Relaxed structures from a DFT study of the reaction MoOCl3* → MoOCl2* + Cl* on Mo(110) precovered with 8.0 Cl per nm²

They can include metastable forms and reference structures, such as a clean host or a free molecule. Learned potentials proposed many of the starting structures, and made any amorphous part.

A slab (Cl9Mo64), relaxed in rev-vdW-DF2 with the first 32 atoms held:
73
Lattice="10.9074 0 0 -3.6358 10.2836 0 0 0 25" pbc="T T F"
Mo 0 0 6
Mo 2.727 0 6
Mo 5.454 0 6
Mo 8.181 0 6
Mo -0.909 2.571 6
Mo 1.818 2.571 6
Mo 4.545 2.571 6
Mo 7.272 2.571 6
Mo -1.818 5.142 6
Mo 0.909 5.142 6
Mo 3.636 5.142 6
Mo 6.363 5.142 6
Mo -2.727 7.713 6
Mo 0 7.713 6
Mo 2.727 7.713 6
Mo 5.454 7.713 6
Mo 0.909 1.285 8.226
Mo 3.636 1.285 8.226
Mo 6.363 1.285 8.226
Mo 9.089 1.285 8.226
Mo 0 3.856 8.226
Mo 2.727 3.856 8.226
Mo 5.454 3.856 8.226
Mo 8.181 3.856 8.226
Mo -0.909 6.427 8.226
Mo 1.818 6.427 8.226
Mo 4.545 6.427 8.226
Mo 7.272 6.427 8.226
Mo -1.818 8.998 8.226
Mo 0.909 8.998 8.226
Mo 3.636 8.998 8.226
Mo 6.363 8.998 8.226
Mo 5.459 0.008 10.438
Mo 8.187 0.011 10.43
Mo 4.549 2.555 10.423
Mo 7.244 2.572 10.434
Mo 9.984 2.601 10.403
Mo 9.092 5.131 10.448
Mo -0.019 7.727 10.436
Mo 2.73 7.706 10.448
Mo 1.815 2.573 10.481
Mo 0.894 5.132 10.475
Mo 3.665 5.141 10.477
Mo 6.361 5.141 10.468
Mo -2.717 7.71 10.504
Mo 5.448 7.72 10.53
Mo -3.614 10.261 10.516
Mo -0.916 10.274 10.472
Mo 6.35 1.257 12.549
Mo 0.802 1.372 12.542
Mo 8.269 3.824 12.545
Mo 0.895 8.994 12.536
Mo 9.042 1.317 12.595
Mo 2.779 3.822 12.588
Mo 1.859 6.443 12.556
Mo 7.264 6.468 12.621
Mo 3.627 1.29 12.693
Mo 5.416 3.831 12.704
Mo -0.837 6.428 12.661
Mo 4.553 6.389 12.688
Mo 3.6 9.017 12.703
Mo 6.334 9.03 12.664
Mo 0.055 3.874 12.781
Mo -1.768 9.007 12.882
Cl 2.006 0.677 14.564
Cl 5.265 2 14.611
Cl -1.524 4.76 14.58
Cl 5.79 5.361 14.632
Cl 3.172 7.337 14.572
Cl -0.174 8.025 14.598
Cl 7.528 8.101 14.634
Cl 4.988 10.158 14.569
Cl 1.668 4.051 14.757
